DFT results

Within r²SCAN+rVV10, Li2GeF6 (P-31m) is found to have a bulk modulus of 28 GPa.